Simulation summary

We ran AM05 on ordered Hf0.25Zr0.75S2 (P-43m, No. 215) and found that its electron effective mass is 0.38 m_e.

When PbSrHf2O6 (Pmm2, No. 25) (under +2.25% shear between [010] and [100]) is calculated with GGA-PBE (remark: doubtful), the electron effective mass is 0.94 m_e.

When TiSi2O6 (C222, No. 21) (-2.25% biaxial (100) strain at constant perpendicular cell length) is calculated with GGA-PBEsol, the electron effective mass is 2.86 m_e.

We ran GGA-PBEsol on a 2D form of AlIn4GaTe3Se3 (-1.5% in-plane biaxial strain) and found that its electron effective mass is 0.15 m_e.

We ran SCAN on magnesium selenide (MgSe) (P63mc, No. 186) and found that its electron effective mass is 0.21 m_e.

When KScHf2O6 (Pmm2, No. 25) (cell parameters taken from KScTi2O6) is calculated with GGA-PBEsol, the electron effective mass is 0.73 m_e.

We ran rSCAN on ordered Ge1.5Sn1.5N4 (R-3m, No. 166) (+1% (11-20) biaxial strain) and found that its electron effective mass is 0.14 m_e.

We ran MS2 on YAlN2 (P3m1) and found that its electron effective mass is 0.25 m_e.

When Ga6PAs5 (P3m1, No. 156) is calculated with LDA, the electron effective mass is 0.04 m_e.

We ran GGA-PBEsol on LaScInN3 (Imm2, No. 44) (remark: doubtful: the gap is so narrow that the bands may be inverted) and found that its electron effective mass is 0.22 m_e.

When Sr3NCl3 (Pm-3m, No. 221) is calculated with PBE+D3, the electron effective mass is 0.43 m_e.

When ScYAl2O6 (P-3m1, No. 164) (-0.8% (11-20) biaxial strain) is calculated with LDA, the electron effective mass is 0.44 m_e.

When Sn2TiGeS4Se4 (C2, No. 5) is calculated with r²SCAN, the electron effective mass is 0.89 m_e.

When ordered Ba0.5Sr0.5HfO3 (Pmm2, No. 25) is calculated with GGA-PBEsol, the electron effective mass is 0.46 m_e.

We ran GGA-PBE on Ga3AlO6 (Cm) (at 4 GPa) and found that its electron effective mass is 0.27 m_e.

We ran GGA-PBE on W2MoO9 (Cmmm, No. 65) (ε_[001] = +3%, uniaxial) (remark: doubtful: the gap is so narrow that the bands may be inverted) and found that its electron effective mass is 0.23 m_e.

When Cd2Sn2GeO8 (C2/m, No. 12) is calculated with r²SCAN, the electron effective mass is 0.22 m_e.

When LaYAl2O6 (R32) is calculated with GGA-PBEsol, the electron effective mass is 1.28 m_e.

When YGaO3 (P63/mmc) is calculated with GGA-PBEsol, the electron effective mass is 0.35 m_e.

We ran vdW-DF on ZnSnO2 (P4mm) and found that its electron effective mass is 0.39 m_e.

We ran PBE+D3(BJ) on ordered InSe0.5S0.5 (P-6m2, No. 187) (-1.6% (0001) biaxial strain) and found that its electron effective mass is 0.12 m_e.

When Ag3PS3 (R3c, No. 161) is calculated with r²SCAN, the electron effective mass is 0.47 m_e.

When MgGeAs2 (I-42d) is calculated with MS2, the electron effective mass is 0.11 m_e.

When Mg2Zr3O8 (P63mc, No. 186) is calculated with r2SCAN+rVV10, the electron effective mass is 1.94 m_e.